{"formula": "yttrium niobium selenide (YNbSe4)", "sg": "C2/c", "case": "-2% biaxial strain in the (010) plane", "xc": "DFT-r2SCAN", "DOS near E_F (about ±0.4 eV) [states/eV per atom]": 0.083, "E_strain [meV per atom]": 8.437, "average in-plane stress (tensile positive) [GPa]": -2.735}
{"formula": "ZnTi5 intermetallic", "sg": "P-6m2", "case": "on the lattice of MgTi5", "xc": "DFT-HSE06", "DOS near E_F (about ±0.2 eV) [states/eV per atom]": 0.490}
{"formula": "full-Heusler SnCo2Mn", "case": "+1.5% uniaxial strain along [110]", "xc": "DFT-HSE06", "remark": "doubtful", "E_strain [meV per atom]": 1.998, "applied uniaxial stress (σ > 0 for tension) [GPa]": 2.670}
{"formula": "FeIrNi intermetallic", "sg": "I4mm", "xc": "SevenNet-l3i5 (machine-learned potential)", "remark": "doubtful: it relaxed to a cell whose proportions differ from the given one's by over 8%", "volume [Å³/atom]": 12.1}
{"formula": "CaPtGa intermetallic", "sg": "P6_3/mmc", "xc": "SevenNet-l3i5 (machine-learned potential)", "remark": "without LO-TO splitting", "highest phonon wavenumber at q = 0 (without LO–TO splitting) [cm⁻¹]": 196}
{"formula": "Ag2Zn3 intermetallic", "sg": "P-3m1", "xc": "r²SCAN+SOC", "computed energy gap [eV]": 0.00}
{"formula": "barytocalcite CaBaC2O6", "xc": "MACE-MPA-0+D3(BJ) (machine-learned potential)", "heat of formation [eV per atom]": -2.50}
{"formula": "Ta3GeC", "sg": "Cmcm", "xc": "PET-OMAD-S (machine-learned potential)", "lowest zone-center optical phonon frequency (negative if imaginary) [cm⁻¹]": 80.95}